Simulation summary

VPd6Au2 (space group C2/m); SevenNet-l3i5 (machine-learned potential); atomic volume 15.8 A^3/atom
In2Ga5As2Sb5 (space group Imm2), substitutional P impurity at the As site, on 1 of 4 sublattice sites; r²SCAN+D3(BJ) (remark: doubtful: it includes the strain energy of another functional's geometry); ΔE_sub 0.07 eV
ordered Hf0.6Zr0.4S0.2Se1.8 (space group P3m1), substitutional Sb impurity at the Se site (site 1 of 9), on 1 of 36 sublattice sites; r²SCAN+D3(BJ); ΔE_sub 2.73 eV
Ti2Si (space group P63/mmc), (11-20) surface, 8.8 Å film; PET-OMAD-S+D3(BJ) (machine-learned potential); E_surf 2.90 J/m²
Ta2Sn3S2Se8 (space group P3m1); optB88-vdW; DOS within ~0.4 eV of E_F 0.310 states/eV per atom
Na5H4F (space group C2/m), (110) face, 9.5 Å thick film; WC (remark: doubtful: it includes the strain energy of another functional's geometry); E_surf 0.58 J/m²
BaMg3 (space group Fm-3m), (110) face, 22.0 Å thick film; r²SCAN+SOC; DOS within ~0.2 eV of E_F 0.673 states/eV per atom
W2AlInO8 (space group P-3m1); LDA; m_e* 2.10 m_e
Au3Cu (space group Pm-3m), substitutional Cd impurity at the Au site, on 1 of 24 sublattice sites; r²SCAN+D3(BJ)-ATM+SOC; DOS within ~0.4 eV of E_F 0.303 states/eV per atom
Mn6GeGa (space group Amm2); PBEsol+DMFT; max. long-lived d moment (PM state) 1.952 μ_B; largest instantaneous d-shell moment m_inst 2.623 μ_B
ordered MgSe0.5Te0.5 (space group P4/mmm), (110) face, 14.3 Å thick film; HSE06; calculated band gap E_g 1.77 eV
RuPt (space group P-6m2), (11-20) face, 6.9 Å thick film; WC; calculated band gap E_g 0.00 eV
SrLa2O4 (space group Cmcm), substitutional Ba impurity at the La site, x_Ba = 25%; TASK; M_tot per cell 1.004 μ_B
rock-salt strontium polonide; r2SCAN; static relative permittivity 11.3
Tl2SeBr6 (space group I4/m); LDA; m_e* 0.50 m_e
Ta2PdAl3 (space group P63/mmc), (10-10) surface, 4.5 Å film; r2SCAN; average nearest-neighbor distance 2.566 angstrom; z_max − z_min of the slab's atomic positions 3.232 angstrom; closest atom–atom distance 2.478 angstrom
Na2BaSrB2O6 (space group Cm); vdW-DF3-opt2; atomic volume 12.8 A^3/atom
Cd3Zn2SeTe4 (space group F222), Sb substituting for Te (next to 2 Cd and 2 Zn), 1 in 12; PBEsol; ΔE_sub 1.53 eV
Hf2Se3 (space group R-3); LDA; DOS within ~0.4 eV of E_F 0.427 states/eV per atom
lanthanum(III) tungstate (La2W3O12) (space group C2/c), substitutional Bi impurity at the W site (4-fold site), on 1 of 6 sublattice sites; HSE06; calculated largest energy gap near the Fermi level 2.463 eV; calculated occupied-unoccupied gap 0.028 eV; M_tot per cell 1 μ_B; maximum local spin moment 0.259 μ_B
CuCoCr4S8 (space group F-43m), neutral H at an interstitial site, 28-atom simulation cell; mTASK; DOS within ~0.4 eV of E_F 0.230 states/eV per atom; spin polarization near the Fermi level 83.74 %; M_tot per cell 27 μ_B; maximum local spin moment 3.384 μ_B
cubic rubidium hexafluorotitanate, substitutional O impurity at the F site, on 1 of 24 sublattice sites; mBEEF; M_tot per cell 1 μ_B; maximum local spin moment 0.784 μ_B
Ti5Nb3C4 (space group Cm), neutral B interstitial, 24-atom cell, from the pure elements; PBEsol; formation energy E_f -1.05 eV
TaMoC2 (space group P-3m1), substitutional Ge impurity at the C site, on 1 of 18 sublattice sites; r²SCAN+SOC; DOS within ~0.4 eV of E_F 0.502 states/eV per atom
PtAg2Cu3 (space group Pmmm), (110) surface, 8.8 Å film; EAM (force field); E_surf 1.36 J/m²
Cd2HgSSe2 (space group Cmc21), (110) face, 12.8 Å thick film; HISS+SOC; calculated lowest direct bandgap 2.150 eV
InSnBi (space group P3m1), neutral missing Bi atom, 27-atom supercell, referenced to the pure elements; r2SCAN; formation energy E_f -0.49 eV
In5Al2NP6 (space group P1), substitutional Ge impurity at the P site (site 3 of 6), on 1 of 12 sublattice sites; PBEsol; calculated occupied-unoccupied gap 0.000 eV
MgY4Te5 (space group I4/m), neutral Y vacancy, 30-atom cell; HSE06; DOS within ~0.4 eV of E_F 0.404 states/eV per atom
BaPdAlSi2 (space group I-4m2), substitutional La impurity at the Ba site, on 1 of 5 sublattice sites; TM; DOS within ~0.4 eV of E_F 0.255 states/eV per atom
MgAgAs-type TiPtGe; SCAN+rVV10; calculated largest energy gap near the Fermi level 1.166 eV; calculated occupied-unoccupied gap 1.166 eV
Cd6STe5 (space group P3m1), neutral missing Cd atom (site 1 of 6), 36-atom simulation cell; PBEsol (remark: doubtful: the moment doesn't fit the electron count, so bands are partly filled on this k-mesh); M_tot per cell 0.579 μ_B; maximum local spin moment 0.062 μ_B